First-principles data

formula; space group; functional; volume [Å³ per atom]
Sc3P2; P4/m; SevenNet-l3i5 (machine-learned potential); 19.1